| Compound | Case | Method | Remark | p-orbital spin population in the atom's PAW sphere [electrons] |
|---|---|---|---|---|
| baddeleyite-type HfO2 | N substituting for O neighboring S substituting for O, charge 0, spin 1/2, on the O site with 4 Hf at a mean 2.20 Å and the O site with 3 Hf at a mean 2.08 Å, about C1 symmetry, nucleus: O with 4 Hf at 2.14 to 2.25 Å, 2.61 Å from the atom with the most spin | HSE06 | this charge is never the stable one | 0.018 |